Task: estimate the HSE06+D3(BJ) result for Pt<sub>4</sub>S<sub>2</sub>Se<sub>5</sub>Te (space group P3m1, trigonal) (+1.5% biaxial strain parallel to (0001), zero out-of-plane strain) (remark: doubtful: it relaxed to a cell whose proportions differ from the given one's by over 8%).
Answer: density of states within about 0.4 eV of the Fermi level 0.208 states/eV per atom, energy relative to the unstrained cell 7.572 meV/atom and mean in-plane stress, positive in tension 4.174 GPa

Q: What does r2SCAN meta-GGA give for NbTe (niobium monotelluride) (space group P-6m2, hexagonal)?
A: The density of states within about 0.4 eV of the Fermi level is 0.653 states/eV per atom.